First-principles data

Al1 Cd1 S1 Sb1(11-20) surface (R3m) (t_film = 6.4 Å) was studied in HSE, where its electron affinity χ equals 4.0 eV. Within r2SCAN+D3(BJ), As4 Ga4 In1 Sb1(010) surface (Imm2) (t_film = 8.3 Å) is found to have an electron affinity χ of 3.9 eV. ordered Hf0.5Ti0.5Se2(110) surface (Imma) (t_film = 7.7 Å) was studied in vdW-DF-cx, where its electron affinity χ equals 5.2 eV. ordered ZnS0.5Te0.5(11-20) surface (R3m) (t_film = 4.0 Å) was studied in SCAN, where its electron affinity χ equals 2.9 eV. Cd1 Pb2 Se1 Te2(110) surface (C2/m) (t_film = 4.2 Å) was studied in HISS, where its electron affinity χ equals 3.2 eV. A film with its surfaces parallel to the (010) planes of thallium selenide Tl2Se5 (t ≈ 12 Å, outermost Se atoms replaced with S) was studied in HSE, where its electron affinity χ equals 4.3 eV. The (010) surface of GaAlAsSb (Pmc21) (14.4 Å film) was studied in HSE, where its electron affinity χ equals 4.1 eV. The (100) surface plane of sodium lithium telluride NaLiTe (P4/nmm) (t_film = 9.0 Å) was studied in HSE, where its electron affinity χ equals 2.2 eV.